First-principles data

r2SCAN+rVV10 run on amorphous Hf0.75Si0.25O0.8N0.8 (remark: a learned potential made the glass) finished: dielectric constant (electronic part) = 5.25, static dielectric constant = 21.7
hybrid DFT (HSE06) run on amorphous N40O20Si40, hafnium atom occupying a silicon site (remark: this method failed its lab check in oxides; a learned potential made the glass) finished: standard deviation of the (0/-1) charge transition level above the VBM across sites = 0.68 eV
DFT (r2SCAN) run on amorphous Ni50Pd50 (remark: a learned potential made the glass) finished: average atomic coordination = 12.133, average distance between bonded atoms = 2.621 angstrom
r2SCAN+rVV10 run on amorphous Ga2O3-SiO2-In2O3-ZnO (molar ratio 46.6:36.6:6.1:10.7) (remark: a learned potential made the glass) finished: mean Born effective charge (BEC) on gallium atoms = 2.89 e, mean Born effective charge (BEC) on indium atoms = 3.20 e, mean Born effective charge (BEC) on oxygen atoms = -1.86 e, mean Born effective charge (BEC) on silicon atoms = 3.24 e, mean Born effective charge (BEC) on zinc atoms = 2.17 e
r2SCAN with HSE06's shift run on amorphous Se40Sb35Ge25 (remark: a learned potential made the glass; this method failed a lab check: Tauc gap, between like materials) finished: calculated optical band gap (Tauc) = 0.674 eV
r2SCAN+rVV10 run on amorphous HfO2-SiO2-Al2O3 (molar ratio 52.5:38.3:9.3) (remark: a learned potential made the glass) finished: cv (harmonic, 100 K) = 0.146 kJ/(kg K), cv (harmonic, 150 K) = 0.223 kJ/(kg K), cv (harmonic, 200 K) = 0.287 kJ/(kg K), cv (harmonic, 250 K) = 0.338 kJ/(kg K), cv (harmonic, 300 K) = 0.378 kJ/(kg K), cv (harmonic, 400 K) = 0.435 kJ/(kg K)
r2SCAN+rVV10 run on amorphous Sb41Te31Se28 (remark: a learned potential made the glass) finished: material density = 5.62 g/cm3
r2SCAN+rVV10 run on amorphous Si0.46C0.14N0.13H0.27 (density 2.032 g/cm³) (remark: a learned potential made the glass) finished: dielectric constant (electronic part) = 5.97, static dielectric constant = 9.03